DFT results

crystal  space group  case  theory  remark  result
Mg2PtSn  No. 194  -  SevenNet-0 (machine-learned potential)  -  bulk modulus 98 GPa
Ca3ZnSn2  P4/mmm  -  WC  -  near-Fermi-level density of states (DOS, window half-width ≈ 0.2 eV) 0.438 states/eV per atom
Cs3AgAuI  No. 139  -  DFT-PBEsol  doubtful  static dielectric constant ε0 9.5
MgAg2SnS4  No. 121  -  SevenNet-l3i5 (machine-learned potential)  without LO-TO splitting  highest optical phonon frequency at Γ 313 cm-1
RuCuTi2  No. 225  -  optB88-vdW  -  near-Fermi-level density of states (DOS, window half-width ≈ 0.2 eV) 0.828 states/eV per atom; mean Fermi speed 3.031 10⁵ m/s
Ca2Cu2BiAs  No. 187  -  r²SCAN+D3(BJ)  -  atomic volume 21.8 A^3/atom
Ba3OS2  No. 164  -  MACE-MPA-0 (machine-learned potential)  -  atomic volume 29.5 A^3/atom
Al4NP2Sb  P-4m2  -1.6% biaxial strain in the (110) plane  MACE-MPA-0 (machine-learned potential)  -  atomic volume 19.0 A^3/atom
MgPd2Cd  No. 225  on the lattice of MgPd2Cu  HSE03  -  near-Fermi-level density of states (DOS, window half-width ≈ 0.2 eV) 0.325 states/eV per atom; mean Fermi speed 9.388 10⁵ m/s
KYSe2  No. 160  -  DFT-PBEsol  -  formation energy -1.75 eV/atom
Ir3Pb2Al  No. 123  -  DFT-HSE06  -  atomic volume 16.9 A^3/atom
HfZrNiS4  No. 8  +1% biaxial strain in the (001) plane  DFT-HSE06  -  atomic volume 19.4 A^3/atom